Simulation summary

A two-dimensional structure of WSTe [R3m, #160] (4 layers thick) was studied in PET-MAD-S 1.6+D3(BJ) (machine-learned potential), where its cleavage energy equals 0.52 J/m2.

Within AM05, a Sb_Sn center in rhombohedral K2Sn2O3 (1/8 substitution) (remark: doubtful) is found to have a net spin moment of the cell of 0.252 μB and a largest spin moment on one atom of 0.088 μB.